Simulation summary

With DFT (r2SCAN), we obtain for the Mg-Co-Zn compound MgCoZn₂ (I4/mmm, #139) a magnesium electric field gradient (Vzz) of 1.46 ×10²¹ V/m², a Mg quadrupolar asymmetry parameter ηQ of 0.00, a modulus of the magnesium nuclear quadrupole coupling e²Qq/h of 7.03 MHz, a max. NQR freq. (Mg) of 2.11 MHz, a cobalt electric field gradient (Vzz) of -4.65 ×10²¹ V/m² and a Co quadrupolar asymmetry parameter ηQ of 0.00.
Calculations on the Pt-Ag-Zn compound PtAg₂Zn₃ (Cmmm, #65) with DFT (r2SCAN) yield a minimum platinum–zinc bond distance d_min of 2.59 Å and a minimum silver–zinc bond distance d_min of 2.69 Å.